r2SCAN+rVV10 run on F-covered TiN(100) at a coverage of 22.4 F atoms/nm², starting from the clean surface, periodic surface cell, 0.71 nm² in area (remark: a rebuilt layer, which a real surface needn't reach; from a provisional projection; the slab may be too thin) finished: mean F–Ti pair ICOHP for added F located more than 0.6 Å below the topmost of its 2 bonded Ti = -3.44 eV, average ICOBI(F–Ti) (added F bound to 2 Ti, one or more of which sit over 0.6 Å above it) = 0.38